First-principles data

Calculations on Sr3Mg2In (P-3m1) with r2SCAN yield a shear modulus of elasticity of 14.5 GPa, a Young's modulus E of 36.1 GPa, a Poisson's ratio of 0.25, a ρ of 3.35 g/cm³, a bulk modulus (K) of 24.0 GPa and a universal anisotropy index A^U of 2.9.
Calculations on Hf2ON2 (P1) with r2SCAN yield a shear modulus of elasticity of 108 GPa, a Young's modulus E of 280 GPa, a Poisson's ratio of 0.29, a ρ of 10.5 g/cm³, a bulk modulus (K) of 224 GPa and a universal anisotropy index A^U of 0.02.
With r2SCAN, we obtain for Ba3(PSe4)(PO4) (P-1) a shear modulus of elasticity of 14.6 GPa, a Young's modulus E of 38.5 GPa, a Poisson's ratio of 0.32, a ρ of 4.72 g/cm³, a bulk modulus (K) of 34.8 GPa and a universal anisotropy index A^U of 1.3.
With r2SCAN, we obtain for ZrCuSn (P63mc) a shear modulus of elasticity of 67.0 GPa, a Young's modulus E of 167 GPa, a Poisson's ratio of 0.25, a ρ of 8.06 g/cm³, a bulk modulus (K) of 110 GPa and a universal anisotropy index A^U of 0.14.
Calculations on TiSe (Pnma) with r2SCAN yield a shear modulus of elasticity of 68.4 GPa, a Young's modulus E of 169 GPa, a Poisson's ratio of 0.24, a ρ of 5.99 g/cm³, a bulk modulus (K) of 108 GPa and a universal anisotropy index A^U of 0.49.
Calculations on AgZnCoF6 (Cc) with r2SCAN+U yield a shear modulus of elasticity of 14.3 GPa, a Young's modulus E of 39.4 GPa, a Poisson's ratio of 0.38, a ρ of 4.78 g/cm³, a bulk modulus (K) of 46.1 GPa and a universal anisotropy index A^U of 1.7.
With r2SCAN, we obtain for Ca2NiRh3 (R-3m) a shear modulus of elasticity of 55.1 GPa, a Young's modulus E of 145 GPa, a Poisson's ratio of 0.31, a ρ of 7.33 g/cm³, a bulk modulus (K) of 129 GPa and a universal anisotropy index A^U of 0.19.
Calculations on LaScPd2Si2 (P-3m1) with r2SCAN yield a shear modulus of elasticity of 57.0 GPa, a Young's modulus E of 147 GPa, a Poisson's ratio of 0.29, a ρ of 6.48 g/cm³, a bulk modulus (K) of 112 GPa and a universal anisotropy index A^U of 0.37.